Calculated properties

ordered ScZnIn₀.₅Ga₀.₅O₄ (Cm), neutral Vac_Sc (site 2 of 2), 28-atom cell, from the pure elements by PBEsol => ΔEf 11.69 eV
(010) ordered GeS₀.₂Te₀.₈ surface (Cm), 8.1 Å film by LDA => mean NN distance 2.654 Å, slab thickness d between the centres of the outermost atoms 6.461 Å, minimum distance between any two atoms 2.408 Å
ordered Mg₀.₅Cd₀.₅SnO₃ (R3), neutral Cd_Mg, 40-atom cell, from the pure elements by LDA (remark: doubtful: it includes the strain energy of another functional's geometry) => ΔEf 3.67 eV
Ga₆S₂Se₃Te (Cm) by PBE+D3(BJ) => V/N 24.4 Å^3/atom